First-principles data

Formula & Symmetry & System & Method & Length of the most stretched Ga–N bond at 0% tensile strain [Å] & Length of the most stretched Ga–N bond at 1% tensile strain [Å] & Length of the most stretched Ga–N bond at 2.5% tensile strain [Å] & Length of the most stretched Ga–N bond at 5% tensile strain [Å] & Length of the most stretched Ga–N bond at 7.5% tensile strain [Å] & Length of the most stretched Ga–N bond at 10% tensile strain [Å] \\
\hline
GaN & P6$_{3}$mc & B4 structure, tensile axis ∥ [10$\bar{1}$0], uniaxial stress state & r2SCAN meta-GGA & 1.949 & 1.956 & 1.968 & 1.991 & 2.017 & 2.050 \\